{"compound": "α-cristobalite SiO2(101) with 4.9 single silanols per nm²", "system": "band of the bend of CH bonded to two C and Ru (mixed with the skeletal bend at CH bonded to two C and Ru; the 5th highest in wavenumber of 8 such; one mode per cell) at the reacting site after the step Ru(chd)(CO)3 → Ru(chd)(CO)2* + CO (chd = 1,3-cyclohexadiene), 1.6 nm² cell", "method": "rev-vdW-DF2", "remark": "such values missed their lab check in r2SCAN+rVV10; the product may have lower forms", "band position (harmonic approximation) [cm⁻¹]": 999}
{"compound": "monoclinic hafnium oxide", "space_group": "No. 14", "system": "In_Hf–Ta_Hf pair, charge -1, spin 1/2, about C1 symmetry, nucleus: O with 3 Hf at 2.16 to 2.25 Å and 1 Ta at 2.17 Å, 2.17 Å from the atom with the most spin", "method": "r²SCAN on HSE06 geometries", "remark": "in a test radical the isotropic part was over 25% off the all-electron value", "isotropic ¹⁷O hyperfine constant A_iso [MHz]": -2.66, "electron–nuclear dipolar coupling constant T for ¹⁷O (A∥ = A_iso + 2T) [MHz]": -3.94}